Q: What does HSE06 on r²SCAN geometries give for silicon (space group Fd-3m) substitutionally doped with gallium to 7.7×10²⁰ atoms/cm³ (1.56 atomic percent) (periodic array of neutral dopants, at the undoped r2SCAN lattice, no spin-orbit coupling) (remark: this method missed its lab check)?
A: The computed doping-induced band gap change between the host-like band edges is -0.098 eV.

Q: What does TASK on r²SCAN geometries give for InP (F-43m) with Se on 3.7% of the P sites (7.3×10²⁰ cm⁻³) (periodic array of neutral dopants, at the undoped r2SCAN+rVV10 lattice, no spin-orbit coupling) (remark: the same calculation in HSE06 missed its lab check)?
A: The computed doping-induced band gap change between the host-like band edges is -0.061 eV.

Q: What does TASK on r²SCAN geometries give for InAs:Mg (F-43m, [Mg] = 1.1×10²¹ cm⁻³, 6.25% of the In sublattice) (periodic array of neutral dopants, at the undoped r2SCAN+rVV10 lattice, no spin-orbit coupling) (remark: the same calculation in HSE06 missed its lab check)?
A: The computed doping-induced band gap change between the host-like band edges is 0.191 eV.

Task: estimate the TASK on r²SCAN geometries result for the 4H polytype of SiC (P6₃mc) with antimony substituted for 6.25% of its silicon atoms (3.0×10²¹ dopants per cm³) (periodic array of neutral dopants, site beside 4 C (quasi-cubic), at the undoped r2SCAN lattice, site symmetry 3m, no spin-orbit coupling) (remark: the same calculation in HSE06 missed its lab check; another form is close in energy, and other methods may prefer it).
Answer: computed doping-induced band gap change between the host-like band edges -0.165 eV

Q: What does HSE06 on r²SCAN geometries give for heavily nitrogen-doped 3C-SiC (F-43m, doping concentration 1.5×10²¹ cm⁻³, 3.12% C-site substitution) (periodic array of neutral dopants, at the undoped r2SCAN lattice, no spin-orbit coupling) (remark: this method missed its lab check)?
A: The computed doping-induced band gap change between the host-like band edges is -0.023 eV.

Task: estimate the TASK on r²SCAN geometries result for SiGe:Sn (F-43m, [Sn] = 1.5×10²¹ cm⁻³, 6.25% of the Si sublattice) (ordered alloy, periodic array of neutral dopants, at the undoped r2SCAN lattice, no spin-orbit coupling) (remark: the same calculation in HSE06 missed its lab check).
Answer: computed doping-induced band gap change between the host-like band edges -0.061 eV

Task: estimate the TASK on r²SCAN geometries result for heavily doped InP (F-43m) with 3.7% substitution of In by Be ([Be] = 7.3×10²⁰ cm⁻³) (periodic array of neutral dopants, at the undoped r2SCAN+rVV10 lattice, no spin-orbit coupling) (remark: the same calculation in HSE06 missed its lab check).
Answer: computed doping-induced band gap change between the host-like band edges 0.008 eV

Q: What does DFT-r2SCAN give for Nb-substituted R3m InGaZnO4 (Zn-site fraction 6.25%, dopant density 7.7×10²⁰ cm⁻³) (crystal with Ga and Zn in separate layers, periodic array of neutral dopants, at the undoped r2SCAN lattice, no spin-orbit coupling) (remark: the same calculation in HSE06 missed its lab check; dopant states pin the Fermi level, so the carrier count is an estimate)?
A: The computed doping-induced band gap change between the host-like band edges is 0.065 eV.

Q: What does LAK on r²SCAN geometries give for C-doped Si3Ge (P-4m2, 2.08% of Ge sites substituted, 2.5×10²⁰ cm⁻³) (ordered alloy, periodic array of neutral dopants, at the undoped r2SCAN lattice, no spin-orbit coupling) (remark: the same calculation in HSE06 missed its lab check)?
A: The computed doping-induced band gap change between the host-like band edges is 0.003 eV.

Q: What does TASK on r²SCAN geometries give for heavily nitrogen-doped 3C-SiC (F-43m, doping concentration 1.8×10²¹ cm⁻³, 3.7% C-site substitution) (periodic array of neutral dopants, at the undoped r2SCAN lattice, no spin-orbit coupling) (remark: the same calculation in HSE06 missed its lab check)?
A: The computed doping-induced band gap change between the host-like band edges is -0.035 eV.

Task: estimate the DFT-r2SCAN result for ZnO (space group P63mc) doped with 1.2×10²¹ cm⁻³ Sc (2.78% of the Zn sublattice) (periodic array of neutral dopants, at the undoped r2SCAN lattice, no spin-orbit coupling) (remark: the same calculation in HSE06 missed its lab check).
Answer: computed doping-induced band gap change between the host-like band edges 0.043 eV

Q: What does DFT-r2SCAN give for GaAs:Ge (F-43m, [Ge] = 1.4×10²¹ cm⁻³, 6.25% of the As sublattice) (periodic array of neutral dopants, at the undoped r2SCAN lattice, no spin-orbit coupling) (remark: the same calculation in HSE06 missed its lab check)?
A: The computed doping-induced band gap change between the host-like band edges is -0.051 eV.